Simulation summary

Hf2ZrCN2 (space group P3m1), Bi substituting for Hf (next to 3 C and 3 N), 1 in 8 | GGA-PBE | average DOS within approximately ±0.4 eV of the Fermi level: 0.263 states/eV per atom
(100)-oriented GeTiO4 surface (space group P-42_1m), 9.1 Å film | r2SCAN meta-GGA | CBM depth below vacuum: 5.72 eV
(110)-oriented L10 NiCu surface, 14.0 Å film | DFT-LDA | work function: 5.22 eV
(11-20)-oriented Si2CGe surface (space group R3m), 5.2 Å film | PET-OMAD-S (machine-learned potential) | specific surface energy: 0.89 J/m2